diamond (Fd-3m) with Sb on 0.781% of the C sites (1.4×10²¹ cm⁻³), periodic array of neutral dopants, at the undoped r2SCAN lattice, site symmetry -43m / r²SCAN (remark: not checked against measurements) / mean nearest-neighbour distance of antimony: 1.872 Å / Sb displacement from the substitutional site: 0.00 Å / avg. NN bond length of the replaced host atom (undoped): 1.541 Å